Calculated properties

## surface-hydroxylated (0001) α-Al₂O₃ (areal density of bridging OH = 15.3 nm⁻²), surface O atom (bonded to H and 2 Al, and to B of the adsorbate; donating 2 H bonds to O; 0.1 Å above the adsorbate-free surface's top heavy atom) beside intact adsorbed BH3, θ = 0.73 nm⁻²
r²SCAN ΔSCF on r²SCAN+rVV10 geometries results
remark: its lab check passed, but had no case like this
EB(O 1s) (adsorbate-free surface E_vac = 0, calibrated to one experimental line): 536.90 eV
O 1s CLS relative to the substrate component: 2.66 eV
ΔBE_initial(O 1s) vs. substrate peak: 2.07 eV
screening component of the substrate-referenced oxygen 1s binding-energy shift: 0.59 eV

## (110) surface of molybdenum with a 2×1 superstructure of oxygen in threefold hollows at half-monolayer coverage, surface O atom (bonded to 3 Mo, and to Al of the adsorbate; 0.2 Å above the adsorbate-free surface's top heavy atom; one of 2 alike) beside reacted AlEt3 (split into C4H10Al (on O) and C2H5 (on Mo)), θ = 0.89 nm⁻²
r²SCAN ΔSCF on r²SCAN+rVV10 geometries results
remark: its lab check passed, but had no case like this; other products may be lower
O 1s core-level binding energy relative to EF (calibrated against one experimental peak): 530.78 eV

## silanol-terminated SiO₂ (α-cristobalite, (101) face) with 4.9 single ≡Si–OH sites per nm², surface O atom (bonded to Si, and to Ta of the adsorbate; 0.1 Å above the adsorbate-free surface's top heavy atom) beside the adsorbed product of the step O-Ta(NMe2)4* + H2O → O-Ta(NMe2)3(OH)* + HNMe2 (earlier: Ta(NMe2)5 binds at O-H and loses NMe2 as HNMe2), θ = 0.61 nm⁻²
PBEsol ΔSCF on r²SCAN+rVV10 geometries results
remark: its lab check passed, but had no case like this; the product may have lower forms
EB(O 1s) (adsorbate-free surface E_vac = 0, calibrated to one experimental line): 536.73 eV
O 1s CLS relative to the substrate component: -1.21 eV

## Ir(111) with one fcc-bound O atom per four top-layer Ir atoms (2×2 periodicity), O atom (bonded to C; accepting an H bond from O) of intact adsorbed acetylacetone (enol), θ = 0.98 nm⁻²
r²SCAN ΔSCF on r²SCAN+rVV10 geometries results
remark: its lab check passed, but had no case like this; a bond of the surface opens
O 1s core-level binding energy relative to EF (calibrated against one experimental peak): 530.54 eV

## OH-terminated amorphous InGaZnO₄ (6.9 OH nm⁻²), surface O atom (bonded to H, Zn and Ga; 0.5 Å below the adsorbate-free surface's top heavy atom) beside reacted hexafluoroacetylacetone (enol) (split into C5HF6O2 (on Ga) and H (on O)), θ = 0.86 nm⁻²
r²SCAN ΔSCF on r²SCAN+rVV10 geometries results
remark: its lab check passed, but had no case like this; one small patch, and a learned potential made the glass; the surface is metastable, as it has a lower form; other products may be lower
EB(O 1s) (adsorbate-free surface E_vac = 0, calibrated to one experimental line): 536.88 eV
O 1s CLS relative to the substrate component: 2.33 eV
ΔBE_initial(O 1s) vs. substrate peak: 0.91 eV
screening component of the substrate-referenced oxygen 1s binding-energy shift: 1.42 eV

## 4H-SiC(0001), with one OH on each top Si atom, surface O atom (bonded to Si, and to Hf of the adsorbate; level with the adsorbate-free surface's top heavy atom) beside the adsorbed product of the step O-H* + HfCl4 → O-HfCl3* + HCl, coverage 1.02 per nm²
r²SCAN ΔSCF on r²SCAN+rVV10 geometries results
remark: its lab check passed, but had no case like this; an idealized termination; the product may have lower forms
EB(O 1s) (adsorbate-free surface E_vac = 0, calibrated to one experimental line): 535.30 eV

## OH-terminated m-HfO₂(1̄11) (terminal OH: 2.3 nm⁻², bridging OH: 2.3 nm⁻²), surface O atom (bonded to 2 H and Hf; donating an H bond to O; 0.1 Å above the adsorbate-free surface's top heavy atom) beside intact adsorbed HfBr4, θ = 0.76 nm⁻²
r²SCAN ΔSCF on r²SCAN+rVV10 geometries results
remark: its lab check passed, but had no case like this; at best metastable, as a reacted form is lower; a bond of the surface opens
EB(O 1s) (adsorbate-free surface E_vac = 0, calibrated to one experimental line): 538.84 eV
O 1s CLS relative to the substrate component: 3.64 eV
ΔBE_initial(O 1s) vs. substrate peak: 1.78 eV
screening component of the substrate-referenced oxygen 1s binding-energy shift: 1.86 eV

## silicon (100) surface in the 2×1 reconstruction with one chlorine atom bonded to each dimer atom, O atom (in O2S; bonded to S) of reacted SO2 (inserted into a surface Si-Si bond), θ = 0.85 nm⁻²
PBEsol ΔSCF on r²SCAN+rVV10 geometries results
remark: its lab check passed, but had no case like this; other products may be lower
EB(O 1s) (adsorbate-free surface E_vac = 0, calibrated to one experimental line): 536.39 eV

## SnO₂(110) (rutile, clean surface), surface O atom (bonded to 2 Sn, and to Hf of the adsorbate; 0.1 Å below the adsorbate-free surface's top heavy atom; one of 2 alike) beside the adsorbed product of the step HfCl4 → HfCl3* + Cl*, θ = 0.78 nm⁻²
PBEsol ΔSCF on r²SCAN+rVV10 geometries results
remark: its lab check passed, but had no case like this; the product may have lower forms
EB(O 1s) (adsorbate-free surface E_vac = 0, calibrated to one experimental line): 536.88 eV
O 1s CLS relative to the substrate component: 0.05 eV

## 0.25 ML O(hcp)/Ru(0001)-(2×2), O atom (bonded to O, and to 2 Ru of the surface) of intact adsorbed O3, θ = 0.99 nm⁻²
RPBE ΔSCF on r²SCAN+rVV10 geometries results
remark: at best metastable, as a reacted form is lower
O 1s core-level binding energy relative to EF (calibrated against one experimental peak): 531.21 eV

## bare MgO(100), O atom (bonded to H and C) of intact adsorbed acetic acid, coverage 0.71 per nm²
r²SCAN ΔSCF on r²SCAN+rVV10 geometries results
remark: at best metastable, as a reacted form is lower; less sure, as electrons probably drifted into a level that the hole pulls down
EB(O 1s) (adsorbate-free surface E_vac = 0, calibrated to one experimental line): 540.00 eV
O 1s CLS relative to the substrate component: 6.13 eV
screening component of the substrate-referenced oxygen 1s binding-energy shift: 1.33 eV

## bare NiAl (110) substrate, O atom (bonded to C; O-C 1.17 Å) of intact adsorbed Co(CO)3(NO), θ = 1.08 nm⁻²
PBEsol ΔSCF on r²SCAN+rVV10 geometries results
remark: its lab check passed, but had no case like this
O 1s core-level binding energy relative to EF (calibrated against one experimental peak): 531.45 eV

## gaseous tricarbonyl(nitrosyl)cobalt (Co(CO)3(NO)), O atom (bonded to C; one of 3 alike), single molecule in vacuum
r²SCAN ΔSCF on r²SCAN+rVV10 geometries results
O 1s core-electron binding energy (CEBE) relative to vacuum after calibration to a single measured line: 540.08 eV
O 1s chemical shift referenced to the oxygen atom bonded to 2 H in the free H₂O molecule: 0.18 eV
O 1s CLS in the initial-state approximation, relative to O bonded to 2 H in an isolated H₂O molecule: 2.45 eV
final-state relaxation contribution to the O 1s chemical shift from oxygen bonded to 2 hydrogen atoms in the free H₂O molecule: -2.27 eV

## gaseous triisopropoxyborane (B(OiPr)3), O atom (bonded to B and C; one of 3 alike), single molecule in vacuum
HSE06 ΔSCF on r²SCAN+rVV10 geometries results
O 1s core-electron binding energy (CEBE) relative to vacuum after calibration to a single measured line: 537.63 eV
O 1s chemical shift referenced to the oxygen atom bonded to 2 H in the free H₂O molecule: -2.27 eV

## hydroxyl-covered wurtzite-type ZnO(0001) bearing 5.6 bridge-bonded OH groups per square nanometer, surface O atom (bonded to H and 2 Zn; accepting an H bond from N; 0.3 Å above the adsorbate-free surface's top heavy atom; one of 2 alike) beside intact adsorbed aniline, θ = 0.92 nm⁻²
PBEsol ΔSCF on r²SCAN+rVV10 geometries results
remark: the slab has an unscreened polarization field; the slab's own field lowers the top's lines by roughly 0.2 eV against the substrate's; a bond of the surface opens
EB(O 1s) (adsorbate-free surface E_vac = 0, calibrated to one experimental line): 534.47 eV
O 1s CLS relative to the substrate component: 0.94 eV

## clean (1̄11) face of ZrO₂ in the monoclinic phase, surface O atom (bonded to 3 Zr, and to Si of the adsorbate; 0.2 Å below the adsorbate-free surface's top heavy atom) beside reacted Si2Cl6 (split into Cl4Si2 (on O and Zr) and 2 × Cl (on Zr)), θ = 0.75 nm⁻²
PBEsol ΔSCF on r²SCAN+rVV10 geometries results
remark: its lab check passed, but had no case like this; other products may be lower
EB(O 1s) (adsorbate-free surface E_vac = 0, calibrated to one experimental line): 537.10 eV
O 1s CLS relative to the substrate component: 1.76 eV

## gaseous 2-dimethylaminoethanol (Hdmae), O atom (bonded to H and C), single molecule in vacuum
PBEsol ΔSCF on r²SCAN+rVV10 geometries results
O 1s core-electron binding energy (CEBE) relative to vacuum after calibration to a single measured line: 538.15 eV
O 1s chemical shift referenced to the oxygen atom bonded to 2 H in the free H₂O molecule: -1.75 eV

## bare TiN (100) substrate, O atom (in CHO2; bonded to C, and to Ti of the surface; one of 2 alike) of reacted HCOOH (split into CHO2 (on Ti) and H (on N)), θ = 0.86 nm⁻²
PBEsol ΔSCF on r²SCAN+rVV10 geometries results
remark: its lab check passed, but had no case like this; other products may be lower
O 1s core-level binding energy relative to EF (calibrated against one experimental peak): 532.18 eV

## gaseous tetraethoxygermane (Ge(OEt)4), O atom (bonded to C and Ge; one of 4 alike), single molecule in vacuum
HSE06 ΔSCF on r²SCAN+rVV10 geometries results
O 1s core-electron binding energy (CEBE) relative to vacuum after calibration to a single measured line: 537.39 eV
O 1s chemical shift referenced to the oxygen atom bonded to 2 H in the free H₂O molecule: -2.51 eV

## non-crystalline HfO₂ confined between the (001) faces of two TiN electrodes, O atom (bonded to 3 Hf at 2.06 to 2.07 Å; 4.1 Å into the amorphous HfO2 from the electrode's outer plane) in a stack
LAK ΔSCF on r²SCAN geometries results
remark: atoms' shifts narrowly missed their lab check; one small model of the interface; the stack has a lower, rebuilt form; the oxide's binding energies are probably too high
O 1s core-level binding energy referenced to EF and calibrated against one experimental peak: 531.35 eV

## pristine Rh(111), O atom (bonded to C, and to Rh of the surface; one of 3 alike) of intact adsorbed dicobalt hexacarbonyl tert-butylacetylene, θ = 1.01 nm⁻²
PBEsol ΔSCF on r²SCAN+rVV10 geometries results
remark: its lab check passed, but had no case like this; at best metastable, as a reacted form is lower
O 1s core-level binding energy relative to EF (calibrated against one experimental peak): 530.92 eV

## TiN(001)/m-ZrO₂(010)/TiN(001) stack with 5.5 extra O atoms per nm², added O atom (bonded to 6 Ti at 2.16 to 2.27 Å; 4.3 Å into the electrode from the electrode's outer plane) at O on N's site (4.3 Å into the electrode from the electrode's outer plane) in a stack
r²SCAN ΔSCF results
remark: atoms' shifts narrowly missed their lab check; one small model of the interface
O 1s core-level binding energy referenced to EF and calibrated against one experimental peak: 531.32 eV

## fluorinated bixbyite In₂O₃(111) surface (10.1 F/nm²)
HSE06 ΔSCF on r²SCAN+rVV10 geometries results
remark: its lab check passed, but had no case like this; one of several forms of this termination
O 1s binding energy (interior line, about 5 Å deep, referenced to the vacuum level, calibrated to one measured line): 536.12 eV

## amorphous Al2O3 on amorphous InGaZnO4, mean line of the regular O atoms inside the amorphous InGaZnO4 in a stack
r²SCAN ΔSCF on HSE06 geometries results
remark: one small model of the interface
O 1s binding energy relative to the valence band maximum of amorphous InGaZnO₄, calibrated to one measured peak: 528.57 eV